Simulation summary

r2SCAN+D3(BJ) run on hafnium pentatelluride (HfTe5) (Cmcm, No. 63), V(Te)⁰ defect (next to 1 Hf and 5 Te), 36-atom supercell, Te-rich conditions (remark: doubtful) finished: E_form = 1.03 eV
PBE run on indium phosphide (InP), slab cut parallel to the (001) plane, ~14 Å thick, outermost In replaced by B finished: mean NN distance = 2.339 angstrom, vertical distance between the top and bottom atoms = 10.65 angstrom, separation between a replacement atom and the closest atom in the rest of the thin film = 1.905 angstrom
PBE+D3(BJ) run on VHfS4 (P2/m, No. 10), 2D sheet, 1 layer thick finished: net spin moment = 0.17 μB per atom
AM05 run on PbGe(110) surface (F-43m, No. 216), 9.1 Å slab (remark: doubtful: it includes the strain energy of another functional's geometry) finished: surface energy per unit area = 0.54 J/m²